Computed values

Compound  Space group  System  Method  Result
Hf4ZrFe5  P4/mmm  -  PBEsol  lattice parameter a 3.100 Å; c lattice constant 15.47 Å; calculated density 12.11 g/cm³; average nearest-neighbor distance 2.679 Å; minimum nearest-neighbour distance 2.675 Å
CdPb5Se3Te3  Pmm2  Au-on-Pb substitution (Au(Pb)) (site 3 of 5), 1/10 substitution  r2SCAN  lattice parameter a 4.421 Å; lattice parameter b 6.160 Å; c lattice constant 13.39 Å; average bond length at the dopant site (6 nearest neighbors) 3.010 Å; ΔV_atom/V_atom -2.848 %
FePtNi5  R3m  -  PBEsol  lattice parameter a 2.552 Å; c lattice constant 42.56 Å
CdCu2GeS3Te  Cm  Pd-on-Cu substitution (Pd(Cu)), 1/8 substitution  r2SCAN  lattice parameter a 8.039 Å; lattice parameter b 7.942 Å; c lattice constant 6.733 Å; average bond length at the dopant site (4 nearest neighbors) 2.500 Å; ΔV_atom/V_atom 0.527 %
B19 NbPt  -  -  r2SCAN  lattice parameter a 4.624 Å; lattice parameter b 2.789 Å; c lattice constant 5.032 Å; calculated density 14.74 g/cm³; average nearest-neighbor distance 2.789 Å; minimum nearest-neighbour distance 2.789 Å
N7Nb2Ta3V2  P3m1  W-on-Ta substitution (W(Ta)) (site 2 of 3), 16.7% W doping  r2SCAN  lattice parameter a 2.892 Å; c lattice constant 19.64 Å; average bond length at the dopant site (6 nearest neighbors) 2.156 Å; ΔV_atom/V_atom -0.468 %
AgGaSc  P31m  Au-on-Ag substitution (Au(Ag)) (next to 3 Ga and 6 Sc), 1/9 substitution  r2SCAN  lattice parameter a 7.428 Å; c lattice constant 3.446 Å; average bond length at the dopant site (9 nearest neighbors) 2.800 Å; ΔV_atom/V_atom -0.132 %
Pd2AuZn6  P-62m  -  r2SCAN  lattice parameter a 7.402 Å; c lattice constant 2.792 Å; calculated density 10.05 g/cm³; average nearest-neighbor distance 2.629 Å; minimum nearest-neighbour distance 2.568 Å
In2MnO8Te  Cmmm  Pb-on-In substitution (Pb(In)), 1/4 substitution  r2SCAN  lattice parameter a 6.630 Å; lattice parameter b 6.901 Å; c lattice constant 6.231 Å; average bond length at the dopant site (6 nearest neighbors) 2.154 Å; ΔV_atom/V_atom 1.489 %
CaO5V2  P21/m  Lu-on-Ca substitution (Lu(Ca)), 1/4 substitution  r2SCAN  lattice parameter a 4.901 Å; lattice parameter b 3.546 Å; c lattice constant 11.33 Å; average bond length at the dopant site (8 nearest neighbors) 2.348 Å; ΔV_atom/V_atom -1.114 %
ordered Sn0.25Ge0.5Si0.25Se2  P2  -  r2SCAN  lattice parameter a 5.975 Å; lattice parameter b 9.681 Å; c lattice constant 5.990 Å
Co4Ge3La2P  P4mm  Y-on-La substitution (Y(La)) (next to 8 Co, 6 Ge, 4 La and 4 P), 1/6 substitution  PBEsol  lattice parameter a 3.963 Å; c lattice constant 10.12 Å; average bond length at the dopant site (22 nearest neighbors) 3.314 Å; ΔV_atom/V_atom -1.501 %